Simulation summary

SOGGA predicts that CdHg3Te2Se2 (C2) has a largest normal-mode wavenumber at the simulation cell's Brillouin-zone center of 182.5 cm⁻¹ and an excess enthalpy over a mechanical mixture of I-42m CdHg3Se4 and I-42m CdHg3Te4 of 4.993 meV atom⁻¹.
SevenNet-0 (machine-learned potential) predicts that CdRh2In (R-3m) (constrained to the MnRh2In lattice) has a largest normal-mode wavenumber at the simulation cell's Brillouin-zone center of 196.1 cm⁻¹.
PET-OMAD-S (machine-learned potential) gives ZnLa2N2 (I4/mmm) a largest normal-mode wavenumber at the simulation cell's Brillouin-zone center of 516.4 cm⁻¹.
GGA-PBEsol predicts that Cu2ZnSiSe4 (Pmn21) has a largest normal-mode wavenumber at the simulation cell's Brillouin-zone center of 407.4 cm⁻¹.
HISS predicts that Si3P4 (Fd-3m) has a largest normal-mode wavenumber at the simulation cell's Brillouin-zone center of 495.0 cm⁻¹.
r²SCAN gives Sr2Ga2Al2Te5S3 (P1) a largest normal-mode wavenumber at the simulation cell's Brillouin-zone center of 434.2 cm⁻¹ and an excess enthalpy over a mechanical mixture of P4/nbm SrGaAlTe4 and P4/nbm SrGaAlS4 of 40.35 meV atom⁻¹.
PET-OMat-S (machine-learned potential) gives CrNb2CN2 (Immm) (+1.5% biaxial strain in the (010) plane) a largest normal-mode wavenumber at the simulation cell's Brillouin-zone center of 674.4 cm⁻¹, a strain energy Es of 6.693 meV atom⁻¹ and an average of the two in-plane principal stresses (tension taken as positive) of 6.400 GPa.
HSE predicts that Cu2AlGaSe2Te2 (C2) has a largest normal-mode wavenumber at the simulation cell's Brillouin-zone center of 336.0 cm⁻¹ and an excess enthalpy over a mechanical mixture of I212121 CuAlSeTe and I212121 CuGaSeTe of 0.646 meV atom⁻¹.
r²SCAN predicts that LiZnInSe3 (P1) has a largest normal-mode wavenumber at the simulation cell's Brillouin-zone center of 380.5 cm⁻¹.
HSEsol predicts that Cs2SrMnI4Br2 (I4/mmm) has a largest normal-mode wavenumber at the simulation cell's Brillouin-zone center of 192.8 cm⁻¹ and a max. atomic spin moment ms of 4.601 μ_B.
r²SCAN gives In2Ga2PSbAsN (Pm) a largest normal-mode wavenumber at the simulation cell's Brillouin-zone center of 495.5 cm⁻¹ and an excess enthalpy over a mechanical mixture of Pm In2Ga2PSbAs2 and Pm In2Ga2PSbN2 of 42.08 meV atom⁻¹.
GGA-PBEsol gives FrAuS (Cmcm) a largest normal-mode wavenumber at the simulation cell's Brillouin-zone center of 339.2 cm⁻¹.